Task: estimate the HSE06 on r2SCAN geometries result for an O atom (bonded to 4 In; 3.03 Å from the defect) at an O vacancy (charge 0; the missing O was bonded to 2 In and 1 Ga; nearest metals Ga at 1.8 Å, In at 1.8 Å, In at 2.7 Å, Ga at 2.9 Å and Zn at 3.3 Å) in amorphous InGaZnO4 of low density (5.53 g/cm³) (remark: such values missed their lab check; a learned potential made the glass).
Answer: ¹⁷O QCC (C_Q) -2.15 MHz

Task: estimate the HSE06 on r2SCAN geometries result for an O atom (bonded to 1 In and 3 Zn; to 2 In and 1 Zn without the defect; 2.61 Å from the defect) at interstitial H (charge -1; as H on metal; nearest metals In at 1.7 Å, In at 2.1 Å, Zn at 2.9 Å, Ga at 3.0 Å and In at 3.1 Å) in non-crystalline In–Ga–Zn oxide with [In]:[Ga]:[Zn] = 4:2:3 (remark: such values missed their lab check; a learned potential made the glass; usually not the lowest form at this charge; the sign means little, as η is near 1).
Answer: ¹⁷O QCC (C_Q) 3.90 MHz

Q: What does DFT-r2SCAN give for an O atom (bonded to 2 In and 1 Ga; 3.80 Å from the defect) at interstitial H (charge -1; as a hydroxyl; nearest metals Zn at 2.3 Å, Ga at 2.4 Å, Ga at 2.4 Å, In at 2.8 Å and In at 2.9 Å) in non-crystalline In–Ga–Zn oxide with [In]:[Ga]:[Zn] = 2:2:1 (remark: such values missed their lab check; a learned potential made the glass; it may ionize in a larger cell; metals trap two of the electrons, and in HSE06 such forms are almost never as stable as charge +1)?
A: The ¹⁷O QCC (C_Q) is 5.25 MHz and the EFG asymmetry parameter η is 0.16.

Task: estimate the LAK on r2SCAN geometries result for an O atom (bonded to 2 Ga and 2 Zn; 3.34 Å from the defect) at an O vacancy (charge +2; the missing O was bonded to 1 In, 1 Ga and 2 Zn; nearest metals In at 2.4 Å, Zn at 2.5 Å, Zn at 2.8 Å, Ga at 3.0 Å and Ga at 3.3 Å) in non-crystalline In–Ga–Zn oxide with [In]:[Ga]:[Zn] = 1:3:2 (remark: such values missed their lab check; a learned potential made the glass).
Answer: ¹⁷O QCC (C_Q) -3.29 MHz

Task: estimate the LAK on r2SCAN geometries result for an O atom (neighbours Ga at 1.82 Å (which has 4 O), In at 2.05 Å (5 O), In at 2.22 Å (7 O); 2.52 Å from the defect) at an O vacancy holding two H (charge 0; as two H on metals; the missing O was bonded to 1 In and 2 Ga; nearest metals Ga at 1.8 Å, In at 2.2 Å, Ga at 2.5 Å, Ga at 2.9 Å and Ga at 3.5 Å) in non-crystalline In-Ga oxide of metal composition In:Ga = 3:1 (remark: such values missed their lab check; a learned potential made the glass).
Answer: ¹⁷O QCC (C_Q) 5.46 MHz and EFG asymmetry parameter η 0.17

Task: estimate the r2SCAN with semicore states result for an O atom (bonded to 1 In and 2 Ga at 1.82 to 2.21 Å) in amorphous In-Ga-Zn oxide (In:Ga:Zn = 2:1:1) (defect-free, quenched sample 1) (remark: such values missed their lab check; a learned potential made the glass).
Answer: ¹⁷O QCC (C_Q) 5.11 MHz

Q: What does LAK on r2SCAN geometries give for an O atom (bonded to 3 In and 1 Zn; 2.74 Å from the defect) at interstitial H (charge +1; as a hydroxyl; nearest metals Zn at 2.4 Å, In at 2.7 Å, Ga at 2.8 Å, In at 2.8 Å and Zn at 3.0 Å) in non-crystalline In–Ga–Zn oxide with [In]:[Ga]:[Zn] = 5:1:3 (remark: such values missed their lab check; a learned potential made the glass)?
A: The ¹⁷O QCC (C_Q) is -2.69 MHz.

Task: estimate the HSE06 on r2SCAN geometries result for an O atom (bonded to 2 In and 1 Ga; 3.13 Å from the defect) at an O vacancy holding one H (charge +1; as H on metal; the missing O was bonded to 3 In; nearest metals In at 1.8 Å, In at 2.2 Å, In at 2.3 Å, In at 3.2 Å and In at 3.6 Å) in non-crystalline In–Ga–Zn oxide with [In]:[Ga]:[Zn] = 10:1:1 (remark: such values missed their lab check; a learned potential made the glass).
Answer: ¹⁷O QCC (C_Q) 6.54 MHz

Q: What does LAK on r2SCAN geometries give for an O atom (bonded to 2 In and 2 Zn; 3.77 Å from the defect) at interstitial H (charge -1; as a hydroxyl; nearest metals In at 2.5 Å, In at 2.6 Å, Zn at 2.6 Å, Zn at 2.7 Å and In at 2.9 Å) in non-crystalline In–Ga–Zn oxide with [In]:[Ga]:[Zn] = 5:1:6 (remark: such values missed their lab check; a learned potential made the glass; it may ionize in a larger cell; metals trap two of the electrons, and in HSE06 such forms are almost never as stable as charge +1; includes a lasting rearrangement of the glass)?
A: The ¹⁷O QCC (C_Q) is 2.89 MHz.

Q: What does HSE06 on r2SCAN geometries give for an O atom (bonded to 1 In, 1 Ga and 1 Zn; 2.82 Å from the defect) at an O vacancy holding two H (charge 0; as two H on metals; the missing O was bonded to 2 Ga and 1 Zn; nearest metals Zn at 1.9 Å, Ga at 1.9 Å, Ga at 2.1 Å, Ga at 3.0 Å and Ga at 3.1 Å) in non-crystalline In–Ga–Zn oxide with [In]:[Ga]:[Zn] = 1:1:4 (remark: such values missed their lab check; a learned potential made the glass; includes a lasting rearrangement of the glass)?
A: The ¹⁷O QCC (C_Q) is 5.63 MHz.

Q: What does LAK on r2SCAN geometries give for an O atom (bonded to 1 In and 2 Ga at 1.88 to 2.13 Å) in non-crystalline In–Ga–Zn oxide with [In]:[Ga]:[Zn] = 2:3:1 (non-defective cell, melt-quench realization 1) (remark: such values missed their lab check; a learned potential made the glass)?
A: The ¹⁷O QCC (C_Q) is 5.49 MHz.

Q: What does DFT-r2SCAN give for an O atom (bonded to 2 In and 1 Ga; 2.74 Å from the defect) at an O vacancy holding one H (charge +1; as H on metal; the missing O was bonded to 2 In and 1 Ga; nearest metals Ga at 1.7 Å, In at 2.1 Å, In at 2.8 Å, Ga at 3.1 Å and Ga at 3.2 Å) in non-crystalline In-Ga oxide of metal composition In:Ga = 1:1 (remark: such values missed their lab check; a learned potential made the glass)?
A: The ¹⁷O QCC (C_Q) is 4.93 MHz and the EFG asymmetry parameter η is 0.61.

Task: estimate the HSE06 on r2SCAN geometries result for an O atom (bonded to 2 Ga and 1 Zn; 3.21 Å from the defect) at an O vacancy holding one H (charge +1; as H on metal; the missing O was bonded to 1 In and 2 Zn; nearest metals Zn at 1.8 Å, Zn at 1.9 Å, In at 2.8 Å, Zn at 2.8 Å and Zn at 3.3 Å) in amorphous In-Ga-Zn oxide (In:Ga:Zn = 1:1:2) (remark: such values missed their lab check; a learned potential made the glass).
Answer: ¹⁷O QCC (C_Q) 4.05 MHz

Task: estimate the HSE06 on r2SCAN geometries result for an O atom (bonded to 3 Ga and 1 Zn; to 2 Ga and 1 Zn without the defect; 2.66 Å from the defect) at interstitial H (charge -1; as a hydroxyl; nearest metals Ga at 2.5 Å, Ga at 2.6 Å, Ga at 2.6 Å, Ga at 2.6 Å and In at 2.6 Å) in non-crystalline In–Ga–Zn oxide with [In]:[Ga]:[Zn] = 1:2:1 (remark: such values missed their lab check; a learned potential made the glass; metals trap two of the electrons, and in HSE06 such forms are almost never as stable as charge +1).
Answer: ¹⁷O QCC (C_Q) 4.19 MHz

Q: What does HSE06 on r2SCAN geometries give for an O atom (bonded to 1 In and 3 Zn; 2.71 Å from the defect) at an O vacancy (charge +2; the missing O was bonded to 3 In and 1 Zn; nearest metals In at 2.0 Å, In at 2.2 Å, In at 2.6 Å, Zn at 2.8 Å and Zn at 2.9 Å) in non-crystalline In-Zn oxide of metal composition In:Zn = 1:3 (remark: such values missed their lab check; a learned potential made the glass; includes a lasting rearrangement of the glass)?
A: The ¹⁷O QCC (C_Q) is -2.88 MHz.

Q: What does DFT-r2SCAN give for an O atom (bonded to 2 Ga and 1 Zn at 1.84 to 2.01 Å) in amorphous Ga-Zn oxide (Ga:Zn = 2:1) (defect-free, quenched sample 2) (remark: such values missed their lab check; a learned potential made the glass)?
A: The ¹⁷O QCC (C_Q) is 5.41 MHz and the EFG asymmetry parameter η is 0.36.